DFT results

Compound, Space group, System, measured, Theory, Remark, Result
TiNbC2, P4/mmm, -, -, PBE, -, ΔHf -0.79 eV per atom
PdFeGeSi, P21, -, -, PET-OMat-S (machine-learned potential), -, Hill-averaged shear modulus GH 54.87 GPa; VRH-averaged elastic modulus E 143.5 GPa; νH 0.307; polycrystalline longitudinal sound velocity 4.930 km/s; transverse elastic wave velocity in the polycrystal 2.600 km/s; elastic Debye temperature θD 363.9 K
YAgS2, R-3m, -, -, PET-MAD-S 1.6 (machine-learned potential), -, Hill-averaged shear modulus GH 19.98 GPa; VRH-averaged elastic modulus E 55.47 GPa; single-crystal elastic constant C11 146.8 GPa; single-crystal elastic constant C12 67.96 GPa; single-crystal elastic constant C13 58.98 GPa; single-crystal elastic constant C33 97.80 GPa
InSb, P4/mmm, -, -, r2SCAN, -, average DOS within approximately ±0.2 eV of the Fermi level 0.503 states/eV per atom; Fermi-surface average of vF 11.15 10⁵ m/s
ordered Cd0.5Hg0.5S, P-4m2, -, -, PBE+D4, -, volume 25.7 A^3/atom
AlTa, Pm-3m, -, -, r2SCAN, -, volume 16.6 A^3/atom
GeS, -, freestanding sheet, -, GLLB-SC, -, theoretical Eg 2.94 eV
Pt2SnS6, P-31m, -, -, PBE+D3(BJ), -, reciprocal of the direction-averaged inverse hole effective mass 0.742 mₑ; Hill-averaged shear modulus GH 23.39 GPa; VRH-averaged elastic modulus E 59.00 GPa; single-crystal elastic constant C11 162.9 GPa; single-crystal elastic constant C12 44.79 GPa
Pb2SiC, Cm, -, -, r2SCAN, -, volume 22.1 A^3/atom
CuNi2, I4/mmm, -, -, PBE, -, volume 11.2 A^3/atom
Co3Ni3Sn4S4, Cm, +1.6% biaxial strain in the (001) plane, -, r2SCAN, -, average DOS within approximately ±0.4 eV of the Fermi level 0.592 states/eV per atom
Gd2Rh3Si5, Ibam, -, -, PBE+U, -, volume 16.7 A^3/atom
MgS2, R-3m, +3% shear strain between [0001] and [1-100], -, PBEsol, -, min. optical phonon freq. at Γ (imag. as negative) 156.3 cm-1
HT-clinoenstatite MgSiO3, -, 2.5 GPa, "MgSiO3 (enstatite, Pbca) at ambient pressure: band gap 8.8 eV (300 K, normal-incidence specular reflectance)", HSE06@PBE, -, theoretical Eg 6.69 eV
chalcopyrite ZnGeP2, -, -, "a = 5.465 Å, density 4.17 g/cm³ (chalcopyrite)", PBEsol, -, lattice parameter a 5.426 Å; lattice parameter c 10.71 Å; crystal density 4.213 g/cm^3; mean NN distance 2.336 Å; shortest Ge–X distance (X in the first shell) 2.332 Å; longest Ge bond length in the first coordination shell 2.332 Å
ordered ZnGa0.5In1.5O4, R-3m, -, -, PBEsol, -, theoretical Eg 1.37 eV
Y2Se2HI, Pmm2, -, -, PBE+D3(BJ), -, ΔHf -1.59 eV per atom
Bi3SbSTe5, P1, +1.5% [010]/[100] shear strain, -, HSE06@PBE, -, theoretical minimum direct band gap 0.601 eV
PbSiGe6, Amm2, +1.6% uniaxial strain along [010], -, PBE, -, elastic strain energy 1.565 meV per atom; stress along the uniaxial loading direction (positive for tension) 1.302 GPa
ordered HfSn0.5Ge0.5O4, Immm, "-2.4% equibiaxial strain in (001), other strain components zero", -, r²SCAN+rVV10, -, conduction-band effective mass 0.41 mₑ
Ru2LaNaO6, I-42m, biaxially strained by +0.8% in the (001) plane, -, PBE, doubtful, average DOS within approximately ±0.2 eV of the Fermi level 0.440 states/eV per atom; spin polarisation in the vicinity of the Fermi level -51.44 %
ordered AlP0.5As0.5, P3m1, -, -, LDA, -, min. optical phonon freq. at Γ (imag. as negative) 50.55 cm-1; mean clamped-ion dielectric constant 8.864
NiFe2Co2, I4mm, -, -, PBE, -, magnetic moment per atom 1.79 μB/atom
ordered W0.5Mo0.5Te2, -, "freestanding sheet, in-plane strain: +2.4%, biaxial", -, HSE06@PBE, -, theoretical Eg 1.45 eV
Au3CsSe2, P-3m1, -, -, PBE, -, Hill-averaged shear modulus GH 2.81 GPa; VRH-averaged elastic modulus E 7.43 GPa; single-crystal elastic constant C11 12.28 GPa; single-crystal elastic constant C12 5.98 GPa; single-crystal elastic constant C13 5.46 GPa
SnPbO3, P4mm, -, -, rev-vdW-DF2, doubtful, lattice parameter c 4.155 Å
GaAl7P8, Pm, +1% uniaxial strain along [010], -, r2SCAN, -, lattice parameter a 6.342 Å; length of lattice vector b 7.808 Å; lattice parameter c 6.668 Å; crystal density 2.547 g/cm^3; mean NN distance 2.369 Å; shortest Ga–X distance (X in the first shell) 2.368 Å
LuCuNBr, P3m1, on the lattice of LuCuNI, -, PBEsol, -, min. optical phonon freq. at Γ (imag. as negative) -66.42 cm-1; mean clamped-ion dielectric constant 6.800
ordered Sn0.25Si0.75, P-4m2, -, -, GW (G0W0@PBE), -, theoretical Eg 0.60 eV
Ti3Hf2CN4, R3m, +1.5% [0001]/[1-100] shear strain, -, revTPSS, -, average DOS within approximately ±0.2 eV of the Fermi level 0.346 states/eV per atom
Sr2AgO4, I4/mmm, +1% uniaxial strain along [100], -, PET-OMat-S (machine-learned potential), -, elastic strain energy 0.803 meV per atom; stress along the uniaxial loading direction (positive for tension) 1.674 GPa
ordered PbHf0.5Zr0.5O3, I4mm, -, -, r2SCAN, -, reciprocal of the direction-averaged inverse hole effective mass 0.598 mₑ